DFT results

At the transition-state theory on CCSD(T)//PBE0-D3(BJ) level, the gas-phase reaction Mg(OiPr)2 → Mg(OH)(OiPr) + propene (remark: not checked against measurements) shows a log10(k∞/s⁻¹) at 200 °C of -16.1, a log10(k∞/s⁻¹) at 300 °C of -10.9 and a log10(k∞/s⁻¹) at 400 °C of -7.2. According to r²SCAN+rVV10, the etch step (*NH)(*O)2SiF + HF(g) + HF(g) → (*NH)(*O)SiF2 + *OH + HF(g) (HF breaking the Si-O back bond, with a second HF as the proton's relay; NH in place of one of the site's O neighbours) on α-cristobalite SiO2(101) slab terminated by 4.9 single Si–OH groups per nm² of surface (1.63 nm² surface cell) has an interatomic distance between the newly bonded Si and F atoms in the product of 1.59 Å and an interatomic distance between the newly bonded O and H atoms in the product of 0.97 Å. At the PBEsol (partly with r²SCAN force constants) + T-matrix and Boltzmann transport level, Sn on Si's site in β-Si3N4 [P63/m] (charge -2, Sn relaxed off the site, like an interstitial beside a vacancy, no free-carrier scattering, 1e20 defects/cm³, averaged over directions) (remark: the same calculation in r2SCAN missed its lab check on dopants that give free carriers; this method makes the pure crystal's conductivity far too high) shows a LTC at 300 K with the defect modelled solely by its mass difference ΔM of 73.0 W m-1 K-1. According to r²SCAN, an O atom (bonded to 3 Ga; 3.75 Å from the defect) at interstitial H (charge -1; as a hydroxyl; nearest metals Zn at 2.4 Å, In at 2.6 Å, In at 3.0 Å, Ga at 3.2 Å and Ga at 3.2 Å) in amorphous InGaZnO4 of low density (5.24 g/cm³) (remark: such values missed their lab check; a learned potential made the glass; metals trap two of the electrons, and in HSE06 such forms are almost never as stable as charge +1; includes a lasting rearrangement of the glass) has a ¹⁷O quadrupolar coupling constant C_Q of 6.45 MHz and a quadrupolar asymmetry parameter ηQ of 0.18. At the harmonic transition-state theory on optB88-vdW//rev-vdW-DF2 level, the step in which adsorbed CH3C(CH)C(CH2)CH2 and adsorbed O react to give adsorbed CH3C(C)C(CH2)CH2 and adsorbed OH on Ru(10-15) (remark: the same calculation in rev-vdW-DF2 missed its lab check on barriers) shows a log10 k_fwd (s⁻¹ per site, unit coverages) at 200 °C of 3.3, a log10 k_fwd (s⁻¹ per site, unit coverages) at 300 °C of 5.0, a log10 k_fwd (s⁻¹ per site, unit coverages) at 400 °C of 6.3 and a log10 of the reverse rate constant in s⁻¹ at 300 °C, per site at unit coverages of 2.3. According to r²SCAN ΔSCF on r²SCAN+rVV10 geometries, a C atom (bonded to 3 H and S) of intact adsorbed MeSO3H on Mo(110), with half a layer of O in threefold hollows (2×1) (coverage 0.89 per nm²) (remark: not checked against measurements; at best metastable, as a reacted form is lower) has a core-level C 1s binding-energy shift (relative to C bonded to 3 H and S in gaseous MeSO3H, after adding the adsorbate-free surface's work function) of -1.25 eV, an initial-state part of the C 1s shift (relative to C bonded to 3 H and S in gaseous MeSO3H, after adding the adsorbate-free surface's work function) of 0.42 eV and a final-state (screening) part of the C 1s shift (relative to C bonded to 3 H and S in gaseous MeSO3H, after adding the adsorbate-free surface's work function) of -1.67 eV. According to ωB97X-D3(BJ), gaseous RuH2Cl2 (name: dichlorodihydridoruthenium) has a Hirshfeld charge of the ruthenium atom of 0.43 e, a Hirshfeld charge on each H atom of -0.02 e, a Hirshfeld charge on each Cl atom of -0.20 e, an unpaired spin population on ruthenium from Hirshfeld analysis of 1.54, a spin population (Hirshfeld) of each hydrogen atom of -0.02 and a spin population (Hirshfeld) of each chlorine atom of 0.24. At the GGA-PBEsol level, Ruddlesden-Popper Ca2HfO4 ((001) film at 0% biaxial strain, space group Pbca, the ideal Ruddlesden-Popper cell's axes a ≤ b) (remark: the same calculation in r2SCAN+rVV10 missed its lab check; r2SCAN+rVV10 missed a lab check of how strain shifts anatase's soft mode) shows a soft-mode frequency (E ∥ a) of 89 1/cm, a soft phonon frequency for polarization along b of 89 1/cm, a soft-mode frequency ωs in the c direction of 186 1/cm, an a-axis soft-mode contribution normalized to the a-axis ionic dielectric constant of 0.12, a soft-mode fraction of the ionic dielectric constant along b of 0.12 and a soft-mode fraction of the ionic dielectric tensor component ε_ion,cc of 0.29. At the HSE06+rVV10 on r²SCAN+rVV10 geometries level, single Sr atom on freestanding monolayer h-BN with a tetravacancy (one N and its three nearest neighbours missing) (remark: not checked against measurements; leaving the opening costs more) shows an Eb for penetration through the sheet, from the landing site of 0.00 eV and an Eb for penetration through the sheet, from the most stable site of 0.11 eV. According to r²SCAN, an O atom (bonded to 3 In and 1 Ga; to 2 In and 1 Ga without the defect; 3.07 Å from the defect) at an O vacancy holding one H (charge +1; as H on metal; the missing O was bonded to 1 In and 2 Ga; nearest metals Ga at 1.8 Å, Ga at 2.2 Å, In at 2.5 Å, Ga at 2.8 Å and In at 3.6 Å) in amorphous oxide of In and Ga in the atomic ratio 1:1 (remark: not checked against measurements; a learned potential made the glass; without the cell's charged background, about 0.2 eV higher per unit of positive charge; with the core hole its sign may differ) has an initial-state chemical shift of the O 1s binding energy from its mean in the defect-free film of 0.07 eV and an O 1s binding energy shift in the initial-state approximation, relative to the same atom without the defect of 0.13 eV. According to HSE, the point defect O_i in CuAu-ordered Ga0.5Al0.5As (ordered alloy) has a r_min(O–Al), charge state q = 0 of 1.71 Å and a r_min(O–Al), charge state q = -2 of 1.81 Å. At the rev-vdW-DF2//r²SCAN+rVV10 level, hydroxylated monoclinic HfO2(001), with 7.6 bridging OH per nm², after replacing 5.7 OH per nm² by Cl (1.05 nm² surface cell) shows a change in vacuum level on surface modification, aligned to the potential in the slab interior of 1.35 eV.